Simulation summary

r²SCAN gives ordered Sc0.5In0.5N [P4/mmm] an electron effective mass m* of 0.13 m_0.

GGA-PBE predicts that beta-AlGaO3 [C2/m] (-3% axial strain in the [010] direction) has an electron effective mass m* of 0.31 m_0.

revPBE gives rock-salt strontium monoselenide [Fm-3m] (-2.4% axial strain in the [001] direction) (remark: doubtful) an electron effective mass m* of 0.39 m_0.

PBE+D3(BJ) predicts that ordered In0.75Ga0.25Se [P3m1] has an electron effective mass m* of 0.08 m_0.

GGA-PBEsol gives willemite-II trisilicon tetranitride [I-43d] (under biaxial strain of -4.5% in the (110) plane) an electron effective mass m* of 0.57 m_0. When Si3N4 (amorphous) is measured, the electron mass is 0.5 m_e (film, approximate value).

GGA-PBEsol gives Al3Ga2NP4 [Cm] (under biaxial strain of -0.5% in the (100) plane) an electron effective mass m* of 0.47 m_0.

GGA-PBE predicts that scandium sesquiselenide [Pnma] (+2% equibiaxial strain in (100), other strain components zero) has an electron effective mass m* of 0.75 m_0.

GGA-PBE gives tantalum(V) oxide [Pmmn] (-0.75% axial strain in the [010] direction) an electron effective mass m* of 0.47 m_0.

GGA-PBE gives Al2BaHfO6 [I-42m] an electron effective mass m* of 1.56 m_0.

GGA-PBE predicts that LaO7ScSi2 [C2] has an electron effective mass m* of 2.02 m_0.

GGA-PBE gives SSe5Sn3 [P3m1] (-1.5% axial strain in the [0001] direction) an electron effective mass m* of 0.26 m_0.

GGA-PBEsol predicts that Al2LaO6Y [I-42m] (under biaxial strain of +3% in the (100) plane) has an electron effective mass m* of 0.66 m_0.

PBE+D3(BJ) gives ordered Sn0.5Si0.5O2 [P2] (+1.5% axial strain in the [100] direction) an electron effective mass m* of 0.47 m_0.

rev-vdW-DF2 gives Bi3GeSbTe7 [P3m1] (-1.2% axial strain in the [11-20] direction) an electron effective mass m* of 0.11 m_0.

GGA-PBE gives ordered Ga0.75Al0.25As [Amm2] (at 8 GPa) (remark: doubtful) an electron effective mass m* of 0.08 m_0.

GGA-PBE gives I6Na2PbSn [P4/m] an electron effective mass m* of 0.15 m_0.